{"formula": "RbLiMg3O4", "sg": "Cm", "xc": "BEEF-vdW", "electron band mass [m_e]": 0.38}